DFT results

With PBEsol on HSE06 geometries, we obtain for Ca substituting for Zr in monoclinic ZrO₂ (charge -1, spin 1/2, about C1 symmetry, nucleus: Zr with 7 O at 2.04 to 2.24 Å, 2.12 Å from the atom with the most spin) (remark: this charge is never the stable one; the isotropic part is numerically unsure by about 3 MHz; the isotropic part lacks core polarization) an isotropic ⁹¹Zr hyperfine coupling a of 8.56 MHz.

Calculations on Al on Hf's site next to Al on Hf's site in HfZrO4 (space group Pc) (polar orthorhombic phase, Hf and Zr in alternate (001) planes, charge -1, spin 1/2, about C1 symmetry, nucleus: Zr with 7 O at 2.05 to 2.35 Å, 3.52 Å from the atom with the most spin) with PBEsol on HSE06 geometries (remark: this charge is never the stable one; the isotropic part is numerically unsure by about 3 MHz; the isotropic part lacks core polarization) yield an isotropic ⁹¹Zr hyperfine coupling a of 3.17 MHz.

With DD-PBE0 on HSE06 geometries, we obtain for a Zr–Sn defect pair (Zr_Si–Sn_Si) in alpha-quartz SiO₂ (space group P3₂21) (charge +1, spin 1/2, about C1 symmetry, nucleus: Zr with 6 O at 1.89 to 2.74 Å, part of the defect, 2.33 Å from the atom with the most spin) (remark: the isotropic part is numerically unsure by about 3 MHz; the isotropic part lacks core polarization) an isotropic ⁹¹Zr hyperfine coupling a of 12.3 MHz.

With PBEsol on HSE06 geometries, we obtain for F on O's site next to Y on Zr's site in ZrSiO4 (space group I41/amd) (charge +1, spin 1/2, about C1 symmetry, nucleus: Zr with 8 O at 2.07 to 2.31 Å, 2.2 Å from the atom with the most spin) (remark: the isotropic part is numerically unsure by about 3 MHz; the isotropic part lacks core polarization) an isotropic ⁹¹Zr hyperfine coupling a of 5.51 MHz.

Calculations on a Zr–Hf defect pair (Zr_Al–Hf_Al) in alpha-Al₂O₃ (charge -1, spin 1/2, about C1 symmetry, nucleus: Zr with 6 O at 2.08 to 2.23 Å, part of the defect and with the most spin) with DD-PBE0 on HSE06 geometries (remark: hardly checked against measurements for such a metal; much of the isotropic part may be the PAW potential's error; the isotropic part is numerically unsure by about 3 MHz; the orbital term is left out, and may be large; the isotropic part lacks core polarization) yield an isotropic ⁹¹Zr hyperfine coupling a of 38.9 MHz.

Calculations on a H–Zr defect pair (Hᵢ–Zr_Y) in cubic Y₂O₃ (space group Ia3̄) (charge -1, spin 1/2, on the Y site with 6 O at a mean 2.28 Å, about C1 symmetry, nucleus: Zr with 6 O at 2.15 to 2.26 Å, part of the defect and with the most spin) with r2SCAN on HSE06 geometries (remark: hardly checked against measurements for such a metal; much of the isotropic part may be the PAW potential's error; the isotropic part is numerically unsure by about 3 MHz; the orbital term is left out, and may be large; the isotropic part lacks core polarization; in a test radical the isotropic part was over 25% off the all-electron value) yield an isotropic ⁹¹Zr hyperfine coupling a of -57.4 MHz.